First-principles data

Q: What does ωB97X-D3(BJ) give for the gas-phase protolysis TaH3Cp2 + CH3OH → TaH2(CH3O)Cp2 + H2?
A: The Ta-H distance (reacting bond in the first reactant) is 1.77 Å, the Ta-H Mayer bond order (reacting bond in the first reactant) is 0.92, the Hirshfeld charge on the Ta in the first reactant is 0.25 e, the H-O distance (reacting bond in the second reactant) is 0.96 Å and the H-O Mayer bond order (reacting bond in the second reactant) is 0.98.

Q: What does DD-PBE0 on HSE06 geometries give for the Ge–F complex (Ge_Al–F_O) in alpha-alumina (R-3c) (charge +1, spin 1/2, about C1 symmetry, nucleus: O with 3 Al at 1.85 to 1.98 Å and 1 Ge at 2.13 Å, 2.13 Å from the atom with the most spin) (remark: this charge is never the stable one)?
A: The isotropic ¹⁷O hyperfine coupling a is -73.2 MHz, the axial ¹⁷O hyperfine coupling b (A∥ = a + 2b) is -14.6 MHz, the quadrupole coupling eQVzz/h of ¹⁷O is 2.49 MHz and the net spin on the atom (in its Voronoi cell) is 0.088 electrons.

Task: estimate the PBEsol result for indium-doped wurtzite GaN (16.7% of cation sites) ((0001) film at +3% biaxial strain, one quasi-random Ga40In8N48 cell, uniform polarization reversal through the layered hexagonal structure) (remark: not checked against measurements).
Answer: switching barrier 395.8 meV per formula unit, energy of the reversed state relative to the start, with the dopants left in place 0.0 meV per formula unit and spontaneous polarization (half the charge switched along c) 117.7 μC/cm²

Q: What does RPBE on rescaled r2SCAN geometries give for the substitutional-interstitial V-N pair (V on the Cu site) in copper (Fm-3m) (108-site supercell, 3.04 Å apart, sharing 3 host neighbours, N beside 6 Cu) (remark: not checked against measurements; may not be converged with the k-mesh)?
A: The binding energy (positive if they attract) is -0.036 eV.

Task: estimate the HSE06 on r2SCAN geometries result for an O atom (neighbours Ga at 1.84 Å (which has 5 O), Ga at 1.88 Å (4 O), Ga at 2.05 Å (4 O); 2.45 Å from the defect) at an O vacancy with one H 2.2 Å away (charge -1; as H on metal; the missing O was bonded to 3 Ga; the metals nearest to the vacant site are Ga at 1.5 Å, Ga at 1.6 Å, Ga at 2.2 Å, In at 3.2 Å and Ga at 3.4 Å) in amorphous InGaO_x (In/Ga = 1/5) (remark: such values missed their lab check; a learned potential made the glass; metals trap two of the electrons, and in HSE06 such forms are almost never as stable as charge +1).
Answer: quadrupole coupling C_Q of ¹⁷O 6.12 MHz and field-gradient asymmetry η 0.65

Q: What does DD-r2SCAN give for a Cd atom occupying a Zr lattice site (Cd_Zr) in monoclinic zirconia (P21/c) (net spin 1 μB at charge -1 and 0 μB at charge -2) (remark: one charge is never the lowest (negative U); the carrier changes its orbital on the way; the host also self-traps holes; from an extrapolated curve; such barriers missed their lab check, and real ones can be far lower)?
A: The classical capture barrier from the configuration-coordinate curves (hole capture at charge -2) is 0.03 eV.

Q: What does PBEsol on HSE06 geometries give for the N–N complex (N_O–N_O) in cubic yttrium oxide (Ia-3) (charge +1, spin 1/2, about C2 symmetry, nucleus: O with 4 Y at 2.23 to 2.35 Å, 3.52 Å from the atom with the most spin, mean of 2 alike)?
A: The isotropic ¹⁷O hyperfine coupling a is -0.30 MHz, the axial ¹⁷O hyperfine coupling b (A∥ = a + 2b) is -0.28 MHz, the quadrupole coupling eQVzz/h of ¹⁷O is 0.76 MHz and the net spin on the atom (in its Voronoi cell) is 0.002 electrons.

Task: estimate the LAK ΔSCF on r2SCAN geometries result for a Zn atom (neighbours O at 1.93, 2.01 and 2.04 Å; H at 1.64 Å; nearest metal Zn at 2.92 Å; 1.64 Å from the defect) at an O vacancy holding two H (charge +2; as one H on metal and a hydroxyl; the missing O was bonded to 4 Zn; nearest metals Zn at 1.8 Å, Zn at 2.1 Å, Zn at 2.7 Å, Zn at 2.9 Å and Ga at 3.5 Å) in amorphous In-Ga-Zn-O (In:Ga:Zn = 1:3:6) (remark: not checked against measurements; a learned potential made the glass; without the cell's charged background, about 0.2 eV higher per unit of positive charge).
Answer: core-level Zn 2p binding-energy shift (relative to its element's mean in the defect-free film) 0.32 eV

Q: What does HSE06 at r2SCAN's lattice give for the Li–B complex (Li_Al–B_Al) in wurtzite aluminum nitride (charge -1, C1 symmetry) (remark: further local modes may be missing)?
A: The mean distance from B to 2 N neighbours (for the defect's B) is 1.626 Å and the mean distance from Li to 3 N neighbours (for the defect's Li) is 1.953 Å.

Q: What does r2SCAN with HSE06 band edges give for a Cu atom occupying an In lattice site (Cu_In) in ordered In0.25Al0.75P (P-43m) (an ordered alloy) (remark: this method missed its lab check on levels)?
A: The zero phonon line (hole capture at charge -2) is 1.33 eV, the relaxation energy (hole capture at charge -2) is 0.18 eV, the mean phonon energy (hole capture at charge -2) is 36 meV, the lower bound on the Huang Rhys factor (hole capture at charge -2) is 4.9, the classical barrier to nonradiative capture (hole capture at charge -2) is 1.91 eV and the emission width at 300 K (hole capture at charge -2) is 0.24 eV.

Q: What does r2SCAN on HSE06 geometries give for the complex formed by a vanadium atom occupying a Si lattice site and a C antisite on the Si site in 4H-silicon carbide (P63mc) (4H polytype, charge 0, spin 1/2, on the quasi-cubic site of Si and the quasi-cubic site of Si, about C1 symmetry, nucleus: C with 4 C at 1.62 to 1.67 Å, part of the defect, 3.07 Å from the atom with the most spin)?
A: The net spin on the atom (in its Voronoi cell) is 0.019 electrons.

Task: estimate the ωB97X-D3(BJ) result for the activated complex through which Mo(CH2CHCH2)4 and SiH2Cl2 exchange ligands in the gas phase to form Mo(CH2CHCH2)3Cl and SiH2ClCH2CHCH2 (singlet path).
Answer: Si-C distance (forming bond) 1.92 Å and Si-C Mayer bond order (forming bond) 0.94